Computed values

compound  system  theory  remark  result
gaseous GaClBr2⁻  doublet, anion of: dibromochlorogallium  ωB97X-D3(BJ)  -  r(Ga-Cl) 2.247 Å; distance from central Ga to ligand Br 2.404 Å; Br–Ga–Br angle 108 °; narrowest Br–Ga–Cl angle 107 °; θ_max(Br–Ga–Cl) 108 °
one Na atom on free-standing monolayer 1H-WSe2 with two Se vacancies, one in each face and as close as they can be  -  HSE06+rVV10 on r2SCAN+rVV10 geometries  not checked against measurements  through-sheet diffusion barrier from where the atom lands 4.84 eV
transition state of the gas-phase reaction Ru(cyclo[CHCHCHCHN])(EtCp) + Si(OH)4 → Ru(OSi(OH)3)(EtCp) + cyclo[CHCHCHCHNH]  singlet path; second reactant: a molecular model of a silanol, in a model with no Si-H; surface modeled: silica  ωB97X-D3(BJ)  -  interatomic distance R(H-N) of the incipient bond 1.25 Å; Mayer bond order of the forming H-N bond 0.55
HF on AlN(10-10) with OH on all top Al sites and H on all top N sites, one per site  adsorbed without dissociation, 1.08/nm²  HSE06-D3//r2SCAN+rVV10  not checked against measurements; the surface is metastable, as it has a lower form  adsorption energy (negative if bound) -0.72 eV
single Ag adatom on clean NiSi(010) (Pnma setting with b as the shortest axis)  -  transition-state theory on RPBE with r2SCAN+rVV10's prefactor  the same calculation in r2SCAN+rVV10 missed its lab check on barriers; the thin slab distorts; the surface is metastable, as it has a lower form; only a scale, as the barrier is under 3 kT  adatom hop rate per path along the easy diffusion direction at 250 °C 9.7e+10 s⁻¹; adatom hop rate per path along the easy diffusion direction at 400 °C 1.9e+11 s⁻¹
amorphous-phase InGaZnO4  Ga atom (neighbours O at 1.88, 1.90 and 1.90 Å; H at 1.53 Å; nearest metal Ga at 3.20 Å; 1.53 Å from the defect) at an O vacancy holding one H (charge -1; as H on metal; the missing O was bonded to 1 In, 1 Ga and 1 Zn; nearest metals In at 1.9 Å, Ga at 2.1 Å, Zn at 2.1 Å, Ga at 2.8 Å and Ga at 3.2 Å)  LAK on r2SCAN geometries  such values missed their lab check; a learned potential made the glass; it may ionize in a larger cell; metals trap two of the electrons, and in HSE06 such forms are almost never as stable as charge +1  ⁷¹Ga NMR quadrupolar coupling parameter C_Q -34.4 MHz; asymmetry ηQ of the quadrupole coupling tensor 0.24
surface reaction CH3OH_ads → CH3_ads + OH_ads at the Al/Rh-terminated (110) surface of RhAl  -  optB88-vdW//rev-vdW-DF2  the same calculation in rev-vdW-DF2 missed its lab check  Ea from the adsorbed reactant 1.42 eV; ETS relative to the gas-phase reactant 0.67 eV
Ag(CN)4³⁻ ion in water solution  tetrahedral, singlet, ligand bound by 4 C; ligand, in any protonation state: cyanide  B3LYP-D4/C-PCM with no outer waters  -  highest harmonic vibrational frequency 2191 1/cm
the asymmetric 38° grain boundary (-1 0 -2)/(-3 0 -1) in C54 TiSi2  with a the shortest axis and c the longest  PBEsol + Landauer transport  the same calculation in r2SCAN missed its lab check on pure metals' clean boundaries; a form of nearly equal energy has another resistance  specific resistance (resistance × area) 2.13 fΩ m²; electron reflection coefficient R (mean), (-1 0 -2) side incidence 55.4 %; electron reflection coefficient R (mean), (-3 0 -1) side incidence 59.2 %; Landauer conductance per unit cross-sectional area 0.2687 ×10¹⁵ S/m²
gas-phase dissociation GeCl2(NMe2)⁺ → GeCl2⁺ + NMe2  -  ωB97M-V//ωB97X-D3(BJ)  not checked against measurements  dissociation energy D_0 3.91 eV
(010)-oriented 180° domain boundary in polar orthorhombic Hf0.929Si0.071O2, space group Pca2_1  tetragonal mode changing sign across the wall, no offset between polar layers, locally Pbca, one random occupation of a 168-site cell  r2SCAN+rVV10  -  unit-cell parameter a in the single-domain state 5.273 Å; lattice constant b (of a single domain) 4.994 Å; c-axis lattice constant of the single-domain state 5.014 Å
Ge  silver substitutional, total spin moment of 0 μB in the +1 charge state and 1 μB in the 0 charge state  r²SCAN  the spin is unsure; depends on the cell's size; such energies were too low in their lab check  vertical emission energy for radiative electron capture at charge state +1 0.38 eV; optical ionization energy (vertical) for electron detrapping from charge 0 0.43 eV; Franck-Condon photoionization energy for hole release from charge +1 0.07 eV
Ti2 cluster adsorbed on Si(111) with 1 ML H (H to top Si atom ratio of 1:1)  putative global minimum, including any reaction with the surface  rev-vdW-DF2  the same calculation in r2SCAN+rVV10 missed its lab check; it reacts with the surface, and a lower structure may well be missing  energy released per atom when isolated adatoms aggregate into the cluster (positive if exothermic) 1.28 eV; formation energy per atom with respect to bulk metal 1.45 eV; Eb = (E_slab + n E_atom − E_cluster/slab)/n 3.93 eV
ligand substitution in water ([VO(O2)(H2O)4]⁺ + H2O2 ⇄ [VO(H2O2)(O2)(H2O)3]⁺ + H2O)  ligand, in any protonation state: peroxide  PBE0-D3(BJ)/SMD//B3LYP-D4 with 12 explicit outer waters  not checked against measurements, and ωB97M-V/SMD's mean absolute error on binding constants is 1.8 log units  decimal logarithm of the equilibrium constant K at 25 °C 0.1
N-covered Ni(100) at a coverage of 16.7 N atoms/nm², starting from the clean surface  reaction NH3(g) → N(surface) + 3/2 H2(g), 0.96 nm² slab cell  RPBE//r2SCAN+rVV10  r2SCAN+rVV10 missed its lab check; a rebuilt layer, which a real surface needn't reach; its electronic state is in doubt  mean energy of reaction for building up this coverage from zero 0.97 eV
P42/nmc tetragonal HfO2, Be on 3.12% of cation sites, compensating O vacancies on 1.56% of O sites  stress-free, Hf31BeO63 SQS supercell, one configuration  HSE06 on r2SCAN+rVV10 geometries  not checked against measurements; the tetragonal cell is distorted, and is tetragonal only on average  theoretical VBM–CBM gap (counting any defect levels) 6.14 eV